Computed values

Task: estimate the OFR2 result for WLaF₆ (Fm3̄m, cubic).
Answer: volume per atom 21 Å^3/atom

Q: What does PET-OMat-S (machine-learned potential) give for BaIr2Cu (R3m) (-3.6% biaxial strain in the (0001) plane, other dimensions held)?
A: The strain energy per atom is 66.58 meV atom⁻¹ and the average in-plane stress (tensile positive) is -13.53 GPa.

Task: estimate the HSEsol+SOC result for WCo (Pmma).
Answer: theoretical E_gap 0.0 eV

Q: What does SevenNet-0 (machine-learned potential) give for Ag₂SrBaSe₃ (Cm, monoclinic)?
A: The S-wave velocity of the polycrystalline material is 1.523 km s⁻¹ and the θ_D from elastic constants is 167.8 K.